DFT results

Task: estimate the r2SCAN+SOC result for Sn3AuBa2 (Fmmm, No. 69).
Answer: density of states within about 0.4 eV of the Fermi energy 0.337 states/eV per atom